When Na3MoO3F3 (R3, #146) is calculated with DFT (r2SCAN) (remark: signs depend on the cell's orientation), the linear electro-optic coefficient r33 is 3.56 pm/V, the linear electro-optic coefficient r13 is 0.87 pm/V, the linear electro-optic coefficient r11 is 0.61 pm/V, the linear electro-optic coefficient r41 is 0.28 pm/V, the linear electro-optic coefficient r51 is 0.22 pm/V and the linear electro-optic coefficient r22 is 0.00 pm/V.
When Mg2GeSiN4 (Pmn2_1, #31) is calculated with DFT (r2SCAN) (remark: signs depend on the cell's orientation), the linear electro-optic coefficient r33 is -0.95 pm/V, the linear electro-optic coefficient r13 is 0.86 pm/V, the linear electro-optic coefficient r51 is 0.66 pm/V, the linear electro-optic coefficient r23 is 0.43 pm/V and the linear electro-optic coefficient r42 is 0.14 pm/V.
We ran DFT (r2SCAN) on La3InS6 (P2_12_12, #18) (remark: signs depend on the cell's orientation) and found that its linear electro-optic coefficient r63 is 1.27 pm/V, its linear electro-optic coefficient r41 is 0.17 pm/V and its linear electro-optic coefficient r52 is 0.12 pm/V.
When Ba4SbAsO (I4mm) is calculated with r2SCAN and r2SCAN+rVV10 (remark: signs depend on the cell's orientation), the linear electro-optic coefficient r33 is -5.52 pm/V, the linear electro-optic coefficient r51 is 4.38 pm/V and the linear electro-optic coefficient r13 is 3.09 pm/V.
We ran r2SCAN and r2SCAN+rVV10 on Ba4Si2Te5Se3 (P1, #1) (remark: signs depend on the cell's orientation) and found that its linear electro-optic coefficient r32 is -0.43 pm/V, its linear electro-optic coefficient r33 is 0.41 pm/V, its linear electro-optic coefficient r13 is -0.28 pm/V, its linear electro-optic coefficient r62 is -0.24 pm/V, its linear electro-optic coefficient r42 is -0.22 pm/V and its linear electro-optic coefficient r11 is 0.22 pm/V.
We ran r2SCAN and r2SCAN+rVV10 on AgAlTeS (Cc, #9) (remark: signs depend on the cell's orientation) and found that its linear electro-optic coefficient r11 is 0.97 pm/V, its linear electro-optic coefficient r62 is 0.50 pm/V, its linear electro-optic coefficient r21 is 0.23 pm/V and its linear electro-optic coefficient r33 is -0.13 pm/V.
When Ga2Te3 (I4_1md, #109) is calculated with r2SCAN and r2SCAN+rVV10 (remark: signs depend on the cell's orientation), the linear electro-optic coefficient r33 is -1.05 pm/V, the linear electro-optic coefficient r13 is 0.67 pm/V and the linear electro-optic coefficient r51 is -0.11 pm/V.
When CdAl4Sb4S (R3m) is calculated with r2SCAN and r2SCAN+rVV10 (remark: signs depend on the cell's orientation), the linear electro-optic coefficient r33 is 1.70 pm/V, the linear electro-optic coefficient r22 is -1.62 pm/V, the linear electro-optic coefficient r13 is -1.48 pm/V and the linear electro-optic coefficient r51 is -1.48 pm/V.
We ran DFT (r2SCAN) on K2HAsO4·6H2O (Cc) (remark: signs depend on the cell's orientation) and found that its linear electro-optic coefficient r51 is 1.34 pm/V, its linear electro-optic coefficient r31 is 1.22 pm/V, its linear electro-optic coefficient r33 is -1.09 pm/V, its linear electro-optic coefficient r13 is 1.07 pm/V, its linear electro-optic coefficient r23 is 0.85 pm/V and its linear electro-optic coefficient r53 is 0.71 pm/V.
When MgTiIrGa (F-43m, #216) is calculated with DFT (r2SCAN) (remark: signs depend on the cell's orientation), the linear electro-optic coefficient r41 is -0.73 pm/V.
When LaF3 (P6_3cm, #185) is calculated with DFT (r2SCAN) (remark: signs depend on the cell's orientation), the linear electro-optic coefficient r33 is -0.50 pm/V, the linear electro-optic coefficient r51 is -0.38 pm/V and the linear electro-optic coefficient r13 is -0.26 pm/V.
We ran DFT (r2SCAN) on SrTa4O11 (P6_322, #182) (remark: signs depend on the cell's orientation) and found that its linear electro-optic coefficient r41 is -0.84 pm/V.